DFT results

Crystal	Method	Remark	log10 of the high-pressure-limit rate constant (cm³ molecule⁻¹ s⁻¹) at 100 °C	log10 of the high-pressure-limit rate constant (cm³ molecule⁻¹ s⁻¹) at 200 °C	log10 of the high-pressure-limit rate constant (cm³ molecule⁻¹ s⁻¹) at 300 °C	log10 of the high-pressure-limit rate constant (cm³ molecule⁻¹ s⁻¹) at 400 °C
the gas-phase addition MoO2Br2 + N2H4 → MoO(NH2NH)(OH)Br2	transition-state theory with Eckart tunneling on r2SCAN-D4//ωB97X-D3(BJ)	not checked against measurements; may be far slower at low pressure	-20.5	-19.5	-18.7	-18.1